{"formula": "CoWP", "sg": "Pnma, No. 62", "xc": "PBE", "unit-cell parameter a [Å]": 5.792, "cell parameter along the b axis [Å]": 3.753, "unit cell dimension c [Å]": 6.743}
{"formula": "ZrSi2N4", "sg": "R3m, No. 160", "xc": "HSE06@PBE", "calculated lowest direct band-gap energy E_dir [eV]": 3.522}